formula & space group & case & theory & remark & result \\
\hline
Ru(tmm)(CO)3 adsorbed on Ru(0001) precovered with 7.5 CO per nm² & - & 1.59 nm² cell, tmm: trimethylenemethane & rev-vdW-DF2 & - & shortest Ru(adsorbate)–Ru(surface) bond length 2.64 Å; shortest C–Ru bond length between adsorbate and surface 2.01 Å; shortest H–Ru bond length between adsorbate and surface 1.97 Å; shortest O–Ru bond length between adsorbate and surface 2.18 Å; C–H bond distance in the adsorbate 1.15 Å; longest intra-adsorbate Ru-C bond length 2.25 Å \\
amorphous gallium zinc oxide with an atomic Ga:Zn ratio of 5:1 & - & Ga atom (bonded to 4 O; 3.51 Å from the defect) at interstitial H (charge -1; as H on metal; nearest metals Ga at 1.5 Å, Ga at 2.7 Å, Ga at 2.8 Å, Ga at 3.2 Å and Zn at 3.4 Å) & DFT-r2SCAN & such values missed their lab check; a learned potential made the glass; usually not the lowest form at this charge & C_Q (e²qQ/h) of ⁷¹Ga -13.3 MHz; asymmetry parameter η of the electric field gradient tensor 0.35 \\
N_O near the a-Al$_{2}$O$_{3}$/a-InGaZnO$_{4}$ interface & - & 6.6 Å into the amorphous InGaZnO4 from interface 2, at a site bonded to 2 Ga + 1 In + 1 Zn & TASK & one site in one model; includes a wider rearrangement of the stack; not converged with the cell's size; an unsure charge correction; the same calculation in HSE06 missed its lab check & E$_{t}$ − E$_{v}$ (+5/-1), a-InGaZnO$_{4}$ 1.06 eV \\
slab model of the orthorhombic Pca21 ZrO$_{2}$ (011) surface (free-standing, 8 cation layers) & - & polar axis c, with 3 NH3 taken up on each face per 38 Å² cell & one-shot HSE06 on r2SCAN+rVV10 orbitals and geometries & not checked against measurements; includes the effect of the field from its faces' net charge; the bare film is only metastable; it may have no barrier to the lower form; only metastable & ΔE$_{ads}$ per NH$_{3}$ vs. the bare slab (exothermic if negative) -0.804 eV \\
the reaction Al(acac)(CH3)* → Al(CH3)* + acac* on Mo(111) & - & acac: acetylacetonate & harmonic transition-state theory on rev-vdW-DF2 & this method missed its lab check on barriers & log10 k$_{f}$(200 °C) in s⁻¹ -2.7; log10 k$_{f}$(300 °C) in s⁻¹ 0.4; log10 k$_{f}$(400 °C) in s⁻¹ 2.5; log10 of the reverse rate coefficient in s⁻¹ per surface site at 300 °C, for unit coverages of the reacting species 1.6 \\
freestanding ($\bar{1}$11)-oriented monoclinic ZrO$_{2}$ (P21/c) thin film with a thickness of 6 cation layers & - & bare, doped with 1 La for Zr and 1 F for O per 44 Å² cell, dopants in the outermost cation layer & one-shot HSE06 on r2SCAN+rVV10 orbitals and geometries & not checked against measurements & La doping energy relative to hexagonal La$_{2}$O$_{3}$ and HF as reactants and monoclinic ZrO$_{2}$ and H$_{2}$O as products -2.330 eV per La \\
amorphous gallium zinc oxide with an atomic Ga:Zn ratio of 1:1 & - & O atom (bonded to 1 Ga and 2 Zn at 1.83 to 1.95 Å), defect-free, quenched sample 3 & HSE06 on r2SCAN geometries & such values missed their lab check; a learned potential made the glass & ¹⁷O quadrupole coupling constant (C_Q) 6.04 MHz \\
Pd2Si & P-62m & Fe2P-type structure, in tension along [10-10], other stresses relaxed & DFT-r2SCAN & past the first instability in r2SCAN & transverse strain ε$_{⊥}$ orthogonal to [$\bar{1}$2$\bar{1}$0] and the load under an applied tensile strain of 5% -3.0 %; transverse strain ε$_{⊥}$ orthogonal to [$\bar{1}$2$\bar{1}$0] and the load under an applied tensile strain of 7.5% -5.2 %; transverse strain ε$_{⊥}$ orthogonal to [$\bar{1}$2$\bar{1}$0] and the load under an applied tensile strain of 10% -7.4 %; transverse strain ε$_{⊥}$ orthogonal to [$\bar{1}$2$\bar{1}$0] and the load under an applied tensile strain of 12.5% -10.2 %; transverse strain ε$_{⊥}$ orthogonal to [$\bar{1}$2$\bar{1}$0] and the load under an applied tensile strain of 15% -12.4 %; transverse strain ε$_{⊥}$ orthogonal to [$\bar{1}$2$\bar{1}$0] and the load under an applied tensile strain of 17.5% -13.9 % \\